formula & space group & case & observed & functional & ΔEf [eV/atom] \\
\hline
double perovskite Ba2ZnMoO6 & - & - & - & r²SCANh & -2.58 \\
BN & P63mc & - & BN (c-BN (cubic)): formation enthalpy = -266.8 kJ/mol (298 K, fluorine bomb calorimetry) & r2SCAN & -1.15 \\
BaMgH4 & No. 63 & - & - & HSE06 & -0.46 \\
SrRe4Si2 & No. 65 & spin polarisation off & - & PBE & -0.21 \\
ThTi2H6 & No. 146 & - & - & PBEsol & -0.57 \\
NiMn2Cr2O8 & P1 & - & - & r2SCAN & -2.01 \\
cesium hexachlorocerate(IV) & No. 225 & - & Cs2CeCl6 (phase not stated): formation enthalpy = -1974.1 kJ/mol (298 K) & r²SCAN+U & -2.35 \\
FeRhF8 & No. 12 & - & - & r²SCAN+U & -1.90 \\
LiCaAl(OH)6 & No. 146 & - & - & r²SCAN+rVV10 & -1.90 \\
silica & No. 36 & - & SiO2 (alpha quartz, P3121): formation enthalpy = -910.7 kJ/mol, or -3.146 eV/atom (single crystal, 298.15 K) & r2SCAN & -3.01 \\
Ba5PtTlGe & Fmmm & - & - & PBE & -0.51 \\
V3CAs & No. 63 & - & - & PBE & -0.53 \\
BaUO3Br & No. 107 & - & - & r²SCAN+rVV10 & -3.12 \\
SrAgGe & No. 194 & spin polarisation off & - & r2SCAN & -0.45 \\
sodium metaborate & No. 167 & - & formation enthalpy = -2.528 eV/atom (298 K) & r²SCAN+rVV10 & -2.46 \\
Ca2Pt2In & C2/c & - & - & r2SCAN & -0.99 \\
KRh2Zn2B & No. 123 & - & - & r2SCAN & -0.26 \\
NaSc2O4H & No. 164 & - & - & r2SCAN & -2.93 \\
KCrCl3 & No. 10 & - & KCrCl3 (phase not stated): formation enthalpy = -203.7 kcal/mol & r²SCAN+rVV10 & -1.72 \\
barium azide & No. 70 & - & Ba(N3)2 (P21/m): formation enthalpy = -22 kJ/mol & r2SCAN & -0.23 \\
GaAl3As4 & No. 121 & - & - & r²SCAN+rVV10 & -0.56 \\
FeNbCl8 & No. 63 & - & - & r²SCAN+U+rVV10 & -1.27 \\
HfMoO4(TeO3) & No. 8 & spin polarisation off & - & r2SCAN & -2.30 \\
La2SnTe3 & P42/nmc & - & - & r²SCAN+rVV10 & -1.53 \\
NbPdP8 & No. 2 & - & - & r2SCAN & -0.06 \\
SrBeGeO4 & No. 9 & - & - & HSE06 & -2.51 \\
Rb3LuBr6 & No. 14 & - & - & r²SCAN+rVV10 & -2.05 \\
LiBaNbSe4 & No. 82 & - & - & r²SCANh & -1.46 \\
CsNa9Lu10O20 & No. 82 & - & - & HSE06 & -2.77 \\
Y2ScB5 & Cmcm & - & - & PBE & -0.60 \\
lithium orthotellurate & No. 148 & spin polarisation off & - & PBE & -1.80 \\
Mn5VO8 & No. 8 & - & - & r²SCAN+U & -2.07 \\